Computed values

Formula; Case; Theory; Remark; Result
Sc (single atom) / free-standing pristine 1L 1H-WS2; where it lands; r2SCAN+rVV10; this method missed its lab check; vertical distance from the sheet midplane 3.32 angstrom
single Li adatom on free-standing pristine monolayer 1H-MoS2 under 4% biaxial tensile strain; where it lands; r2SCAN+rVV10; this method missed its lab check; vertical distance from the sheet midplane 2.96 angstrom
Ni on free-standing pristine 1L h-BN under +2% biaxial strain (tensile); where it lands; r2SCAN+rVV10; this method missed its lab check; vertical distance from the sheet midplane 1.76 angstrom
isolated Sn atom on a suspended pristine 1T-ZrS2 monolayer; where it lands; r2SCAN+rVV10; this method missed its lab check; vertical distance from the sheet midplane 3.25 angstrom
Ir/1H-MoSe2 free-standing monolayer with a four-Se vacancy cluster made of two adjacent empty columns (one Ir atom); at the transition state for passing through; r2SCAN+rVV10; -; "vertical distance from the sheet midplane 0.41 angstrom; atoms-in-molecules (AIM) charge on Ir -0.43 e; site-projected moment of Ir (Hirshfeld scheme) 0.14 μB; total spin magnetic moment 1 μB; r_min(Ir–Mo) 2.27 angstrom; r_min(Ir–Se) 2.57 angstrom"
one W atom on free-standing pristine monolayer 1H-MoS2; at the transition state for passing through; r2SCAN+rVV10; -; "vertical distance from the sheet midplane 0.38 angstrom; atoms-in-molecules (AIM) charge on W 1.12 e; site-projected moment of W (Hirshfeld scheme) 0.03 μB; total spin magnetic moment 0 μB; r_min(W–S) 2.23 angstrom; r_min(W–Mo) 2.43 angstrom"
one Pt atom on free-standing monolayer 1H-WSe2 with two neighbouring empty Se columns; at the transition state for passing through; r2SCAN+rVV10; -; "vertical distance from the sheet midplane 0.14 angstrom; atoms-in-molecules (AIM) charge on Pt -0.88 e; site-projected moment of Pt (Hirshfeld scheme) 0.00 μB; total spin magnetic moment 0 μB; r_min(Pt–W) 2.34 angstrom; energy penalty for distorting the sheet 3.20 eV"
one Fe atom on suspended single-layer 1H-MoSe2 with two vertically aligned Se vacancies, one per face; at the transition state for passing through; r2SCAN+rVV10; -; "vertical distance from the sheet midplane 0.00 angstrom; atoms-in-molecules (AIM) charge on Fe 0.21 e; site-projected moment of Fe (Hirshfeld scheme) 2.24 μB; total spin magnetic moment 0 μB; r_min(Fe–Mo) 2.23 angstrom; r_min(Fe–Se) 2.60 angstrom"